Formula, Symmetry, System, Functional, Remark, Energy above its best site at the step [eV]
ruthenium, "P6₃/mmc, No. 194", "N atom adsorption on the (0001) surface, stepped (01-19), unreconstructed, step type: A (close-packed, square microfacet), step sequence: alternating A/B, avg. terrace width: 10.5 Å, N line density: 1 per 8.1 Å of step, N site: fcc hollow at the step, bonded neighbors: 1 Ru (step edge) + 2 Ru (terrace)", PBEsol, not checked against measurements; on a coarse k-mesh; may be a saddle, 1.13
molybdenum, "Im-3m, No. 229", "N atom adsorption on the (110) surface, unreconstructed vicinal (5 4 -1) surface, steps along [1-11], terrace width 11.5 Å, one N per 8.1 Å of step length, N at a step site, bound to 2 step-edge and 1 step-foot Mo atoms", PBEsol, not checked against measurements; on a coarse k-mesh; may be a saddle, 0.24
platinum, "Fm-3m, No. 225", "O atom adsorption on the (111) surface, fcc-site O* at the step with 2 Pt(terrace) and 1 Pt(step foot) as bonded neighbors, 1 O* per 8.3 Å of close-packed B step (triangular microfacet), unreconstructed vicinal (332), 12.8 Å terraces", PBEsol, not checked against measurements; on a coarse k-mesh; may be a saddle, 0.60
Cu, Fm-3m, "adsorbed atomic F on the (111) surface, unreconstructed, with the A step (close-packed, with a square microfacet), on the vicinal (557) surface with terraces 12.4 Å wide, one F per 7.6 Å of step, with F at the step, in an fcc hollow, bonded to 1 Cu of the terrace and 2 Cu of the step's foot", PBEsol, not checked against measurements; on a coarse k-mesh; may be a saddle, 0.62